Simulation summary

formula, symmetry, case, functional, electronic density of states near the Fermi level (within about 0.2 eV) [states/eV per atom], largest atomic spin magnetic moment [μ_B], maximum absolute local orbital moment [μ_B]
Ti2V3CN4, No. 187, in the unit cell of Ti2Nb3CN4, PBEsol+SOC, 0.550, 0.418, 0.008